When Ba4CuAg3 (No. 25) is calculated with DFT-r2SCAN, the interband contribution to ε2 at 3 eV is 6.0 and the interband contribution to ε2 at 5 eV is 2.6. When CsGaSb2 (No. 15) is calculated with r2SCAN+rVV10, the ΔE(VB1–VB2) is 0.08 eV. We ran DFT-r2SCAN on YCmZr2O7 (No. 74) and found that its total magnetic moment is 0.00 μB per formula unit. When GdWO4Cl (C2/m) is calculated with DFT-r2SCAN, the magnetic moment per atom is 0.0 μB/atom. We ran DFT-r2SCAN on Pt6CuAl5 (No. 71) and found that its wavelength at the reflectance minimum is 550 nm and its dip reflectivity R_dip is 42 %. We ran DFT-r2SCAN on La2MgAu4Zn3 (No. 115) and found that its unscreened plasma energy of the conduction electrons is 4.80 eV, its lowest principal unscreened plasma frequency is 3.95 eV, its lowest plasmon energy is 10.57 eV, its localized surface plasmon resonance quality factor −ε1/ε2 at 633 nm is 0.79, its αs (opaque sample) is 31 % and its light transmittance τv of a 10 nm layer is 39 %. When Ni2AuIn (No. 119) is calculated with DFT-r2SCAN, the maximum ρλ over the transport axes is 12.7 ×10⁻¹⁶ Ω m². We ran r2SCAN+rVV10 on TcICl3 (No. 9) and found that its electron effective mass along the b axis is 6.4 m0, its effective electron mass at 8° to the c direction is 8.6 m0 and its me* at 8° from the (100) plane normal is 13 m0.